Computed values

r2SCAN meta-GGA predicts that the Σ53 (6-41)[11-2] symmetric tilt grain boundary in CsCl-type RuAl has a smallest distance between two Al atoms of 2.65 Å, a nearest-neighbor Al-Ru distance (shortest) of 2.35 Å and a smallest distance between two Ru atoms of 2.33 Å.
r2SCAN meta-GGA gives the Σ89 (850)[001] symmetric tilt grain boundary in fcc Al a smallest distance between two Al atoms of 2.51 Å.
r2SCAN meta-GGA gives the Σ29 (423)[11-2] symmetric tilt grain boundary in L12 Al3Sc a smallest distance between two Al atoms of 2.59 Å, a nearest-neighbor Al-Sc distance (shortest) of 2.70 Å and a smallest distance between two Sc atoms of 3.61 Å.
r2SCAN meta-GGA predicts that the Σ9 (114)[1-10] symmetric tilt grain boundary in CsCl-type NiAl has a smallest distance between two Al atoms of 2.61 Å, a nearest-neighbor Al-Ni distance (shortest) of 2.33 Å and a smallest distance between two Ni atoms of 2.57 Å.